When RuO$_3$* → RuO$_2$* + O* on Ru(0001) already carrying 3.9 × 10¹⁴ C adatoms/cm² (1.02 nm² cell) is calculated with rev-vdW-DF2 (remark: the search may have missed a lower arrangement of the layer), the Ru-O distance in the transition state (breaking bond) is 2.33 Å, the magnitude of the transition state's imaginary frequency (rigid slab) is 191 cm-1, the net Bader charge on the adsorbate in the transition state is -0.83 e and the zero-point correction to the forward barrier is -0.03 eV.